First-principles data

RPBE gives Au substituting for Cu at the Σ5 (310)[001] symmetric tilt grain boundary in fcc Cu (one Au atom per 0.20 nm² of boundary, pulled along its normal at 0 K with the lateral lattice held, 40-site bicrystal 3.6 Å across at its narrowest with boundaries 12 Å apart) (remark: not checked against measurements; too small to tell from the scatter between runs) a relative change in ideal tensile strength σ_max from the clean-boundary value of 1.2 %.